First-principles data

TASK predicts that V_O with 2 added H near the a-Al2O3/a-InGa3Zn2O8 interface (at a depth of 1.2 Å in amorphous Al2O3 from interface 1) (remark: one site in one model; one charge is only metastable; includes a wider rearrangement of the stack; the same calculation in HSE06 missed its lab check) has a (+2/+1) charge transition level above the VBM of amorphous InGa3Zn2O8 of 3.93 eV.
r2SCAN gives a Ga vacancy with added 3 H near the interface of amorphous HfO2 on amorphous InGa3Zn2O8 (3.0 Å into the amorphous InGa3Zn2O8 from interface 1) (remark: one site in one model; includes a wider rearrangement of the stack; the same calculation in HSE06 missed its lab check) a (+3/0) charge transition level above the VBM of amorphous InGa3Zn2O8 of 0.65 eV.